Simulation summary

Formula	Space group	System	Functional	Remark	Work function [eV]
Mg₃RhCu₂	P3̄m1, trigonal	(101̄0)-oriented surface, 7.6 Å thick	r2SCAN+D3(BJ)-ATM	-	3.8
YPt₃As	I4mm, tetragonal	(100)-oriented surface, 8.0 Å thick	HSE06	-	4.0
Ta₂SnSe₄	Imm2, orthorhombic	(100)-oriented surface, 5.1 Å thick	r2SCAN	-	4.6
SrLa₂	-	thin film exposing the (110) face, roughly 8 Å in thickness, outermost Sr sites occupied by Eu	PBEsol	-	2.8
Pt3Ga	I4/mcm	(101) surface, 4.5 Å film	PBEsol	doubtful: the cells may differ in a second way, such as a distortion that only some of them made, so their differences needn't come from the stated change	5.3
CaZn₃Al	I4mm, tetragonal	(100)-oriented surface, 10.4 Å thick	HSE06	-	3.8
LaNiSiN	P4/nmm, tetragonal	(100)-oriented surface, 7.6 Å thick	LDA	-	3.1
Mn₃Ga₂Al₂	C2/m, monoclinic	(100)-oriented surface, 12.1 Å thick	HISS	-	4.6
Fe₂Al	I4₁/amd, tetragonal	(110)-oriented surface, 3.8 Å thick	r2SCAN	-	4.1
YRh2B2C	I4/mmm	(100) surface, 5.6 Å film	HSEsol	doubtful	4.3
Ba2MgSn6	P-3m1	(11-20) surface, 6.9 Å film	PBEsol	-	3.9
BaIr	R-3m	(11-20) surface, 6.5 Å film	HSE06	-	2.2
ScNiC₂	-	thin film exposing the (100) face, roughly 8 Å in thickness, outermost Ni sites occupied by Fe	r2SCAN	doubtful	3.8
CoPt₂Ni	R3̄m, rhombohedral	(112̄0)-oriented surface, 6.7 Å thick	vdW-DF-cx	-	4.7
RuCu	P6̄m2, hexagonal	(112̄0)-oriented surface, 6.5 Å thick	r2SCAN	-	4.6
Sc₃FeC₄	Immm, orthorhombic	(010)-oriented surface, 8.6 Å thick	HSE06	-	3.9
MoRh5Ga4	P4/mmm	(101) surface, 11.3 Å film	N12	-	3.7
Ti₅Co₆Zn	Immm, orthorhombic	(001)-oriented surface, 12.4 Å thick	PBEsol	-	4.5
TiWB2	Pmc21	(010) surface, 4.5 Å film	rev-vdW-DF2	-	4.6
YCu₄	I4/mmm, tetragonal	(001)-oriented surface, 8.9 Å thick	HISS	-	3.3
ScZrTiAl	P4/nmm, tetragonal	(100)-oriented surface, 4.2 Å thick	HSE06	-	3.2
TaSSe	-	neutral Se vacancy in a sheet, 36-atom cell	PBEsol	doubtful	5.5
HfPd₂Si₂	I4/mmm, tetragonal	(100)-oriented surface, 3.9 Å thick	PBEsol	-	4.5
BaCaAu₂	Fm3̄m, cubic	(110)-oriented surface, 5.3 Å thick	r2SCAN	doubtful	2.1